Computed values

DFT (r2SCAN) gives B replacing Si at an edge-type threading dislocation with an a-type Burgers vector in SiC (P6₃mc) (4H polytype, Burgers vector 1/3⟨11-20⟩, line along [0001], glide plane (1-100), lowest core structure found, one defect per 10.1 Å of line) a distance from B to its nearest atom (in the bulk, charge -1) of 1.76 Å and a Löwdin charge of B (in the bulk, charge -1) of 0.10 e.